Calculated properties

Lu8Si5C (space group I-4) | optB88-vdW (remark: doubtful: it includes the strain energy of another functional's geometry) | formation energy from the elements -0.61 eV per atom
Cu2SnGeP4 (space group I-4) | DFT-r2SCAN | atomic volume 19.8 Å^3/atom
InTaO4 (space group C2/m), on the lattice of InVO4 | DFT-HSE06 | theoretical energy gap 5.37 eV
Zr3N2 (space group R-3m), at 1.5 GPa | vdW-DF-cx (remark: doubtful: the average over energy may be far from the value at the Fermi level itself, and can even change the other way) | N(E) within ~0.2 eV of EF 0.517 states/eV per atom